First-principles data

ordered SnS0.5Se0.5Te (#1) / B3PW91 / calculated band gap 1.39 eV
ordered GeTe0.5Se0.5 (#123) / SCAN+rVV10 / formation energy per atom -0.08 eV atom⁻¹